Simulation summary

* α-cristobalite SiO2(101) surface with 4.9 NH2/nm², loss peak (mostly the scissor of NH2 bonded to Si) in the infrared difference spectrum (after less before, reacting groups only, field normal to the surface, 20 cm-1 line width) of the step N-H* + SiMe3(NMe2) → N-SiMe3* + HNMe2, 1.6 nm² cell: r2SCAN+rVV10 (remark: not checked against measurements; one of several forms of this termination; the product may have lower forms) loss of infrared intensity per cell, expressed as that of a single line of equal height 35 km/mol
* β-Si3N4(0001) (NH2: 6.0 nm⁻², NH: 6.0 nm⁻²), loss peak (mostly the scissor of NH2 bonded to Si) in the infrared difference spectrum (after less before, reacting groups only, field normal to the surface, 20 cm-1 line width) of the step N-H* + SiMe3(NMe2) → N-SiMe2(NMe2)* + CH4, 1.5 nm² cell: r2SCAN+rVV10 (remark: not checked against measurements; the product may have lower forms) loss of infrared intensity per cell, expressed as that of a single line of equal height 71 km/mol